* Sr$_{4}$CoSbO$_{8}$ (Cmmm, #65): r²SCAN+U C44 56.3 GPa, C55 78.8 GPa, C66 61.0 GPa
* Pt$_{7}$Ag$_{5}$ (Pmm2, #25): r2SCAN C44 72.8 GPa, C55 66.8 GPa, C66 36.5 GPa
* Mg$_{2}$Ru$_{5}$B$_{4}$ (Pbam, #55): r2SCAN C44 149 GPa, C55 141 GPa, C66 92.5 GPa
* Ce$_{2}$Co$_{3}$Si$_{5}$ (Ibam, #72): r2SCAN C44 109 GPa, C55 99.3 GPa, C66 117 GPa
* ScPdAuZn (F$\bar{4}$3m, #216): r2SCAN C11 146 GPa, C12 120 GPa, C44 46.7 GPa
* Ba$_{2}$GdNbO$_{6}$ (Fm$\bar{3}$m, #225): r2SCAN C11 289 GPa, C12 72.9 GPa, C44 62.1 GPa
* WMnB2 (Amm2): r2SCAN C11 538 GPa, C12 134 GPa, C13 159 GPa, C22 490 GPa, C23 173 GPa, C33 533 GPa
* Pd$_{3}$Au$_{2}$Sb$_{2}$ (C2/m, #12): r2SCAN C44 10.8 GPa, C55 7.9 GPa, C66 25.5 GPa, C15 -6.9 GPa, C25 3.8 GPa, C35 10.4 GPa